Computed values

crystal; symmetry; case; method; result; measured
2H-SiC; P63mc; -; HSE06, on the structure from r2SCAN; electronic contribution to the relative permittivity at the HSE06 level 6.44; electronic permittivity = 6.51 (2H, in the basal plane)
YAl2; I41/amd; -; r2SCAN; "ρ 3.50 g/cm^3; energy above the lowest-energy combination of other phases 126 meV/atom; cohesive energy of the solid 4.22 eV atom⁻¹; density of states at the Fermi energy 0.59 per eV per atom"; YAl2 (Fd-3m): density = 3.933 g/cm³ (X-ray density)
ZrTaOs2; Fm-3m; -; r2SCAN+rVV10; E_form -0.42 eV atom⁻¹; -
(0001)-oriented AgSbTeO6 surface; P312; on: cation; r2SCAN; "adsorption energy for H2O bound to a cationic metal or metalloid centre -0.77 eV; adsorption energy for NH3 bound to a cationic metal or metalloid centre -1.08 eV; cation-site adsorption energy of H2O relative to that of NH3 0.30 eV"; -
CuMgTiNbO6; R-3; -; r2SCAN+U; "shear modulus G 24 GPa; modulus of elasticity in tension 70 GPa"; -
YbHf6O10N2; P1; -; r2SCAN; E_form -3.38 eV atom⁻¹; -
Au2Ta21C7S28; R3; -; r2SCAN; cell volume per atom 19.9 Å³/atom; -
TlInUS3; Cmcm; -; HSE06; theoretical E_gap 0.32 eV; -